Calculated properties

compound, system, method, remark, Al 2p3/2 XPS binding energy referred to the vacuum level of the surface before adsorption and calibrated to a single measured peak [eV]
pristine (0001) facet of α-phase Al2O3, "Al atom (in C4H10AlO; bonded to O and C, and to 3 O of the surface) of reacted AlMe2(OiPr) (split into C4H10AlO (on Al and O) and CH3 (on Al)), coverage 0.73 per nm²", r2SCAN ΔSCF on r2SCAN+rVV10 geometries, "its lab check passed, but had no case like this; its calibration, in a metal, may not carry over; other products may be lower", 80.01